DFT results

formula	space group	system	functional	remark	result
HgNaRb₂F₆	Fm-3m, no. 225	in the Rb₂NaZnF₆ lattice	r2SCAN+SOC	doubtful: the average over energy may be far from the value at the Fermi level itself, and can even change the other way	density of states within about 0.2 eV of the Fermi level 0.825 states/eV per atom
AuPt₅	P4/mmm, no. 123	+1.2% isotropic strain within the (001) plane	optB88-vdW	-	density of states within about 0.2 eV of the Fermi level 1.553 states/eV per atom; energy relative to the unstrained cell 2.051 meV/atom; mean in-plane stress, positive in tension 1.619 GPa
CuGePS	R3m	-	DFT-LDA	-	density of states within about 0.2 eV of the Fermi level 0.080 states/eV per atom
VPt2S3Se3	P3m1	-	optB88-vdW	-	density of states within about 0.2 eV of the Fermi level 0.322 states/eV per atom; spin polarisation near the Fermi level 68.94 %; largest spin moment on one atom 1.339 μB
TaFeIr2	I-4m2	-	rev-vdW-DF2	not the ground state	density of states within about 0.2 eV of the Fermi level 0.986 states/eV per atom; mean Fermi velocity 2.989 10⁵ m/s; spin polarisation near the Fermi level -16.35 %; largest spin moment on one atom 0.839 μB
Ga₂InAu	P4/mmm, no. 123	in the AuInSn₂ lattice	DFT (PBEsol)	-	density of states within about 0.2 eV of the Fermi level 0.468 states/eV per atom; Drude plasma energy (mean over directions) 7.230 eV; Drude plasma energy (in the basal plane) 7.338 eV; Drude plasma energy (along c) 7.009 eV; resistivity times mean free path, ρλ (mean over directions) 10.13 10⁻¹⁶ Ω m²; resistivity times mean free path, ρλ (in the basal plane) 9.787 10⁻¹⁶ Ω m²
Ni₄SiAs₃	P-6m2, no. 187	-	DFT-LDA	-	density of states within about 0.2 eV of the Fermi level 0.497 states/eV per atom
Au₄AgMg₂	I4/mmm, no. 139	-	optB86b-vdW	-	density of states within about 0.2 eV of the Fermi level 0.338 states/eV per atom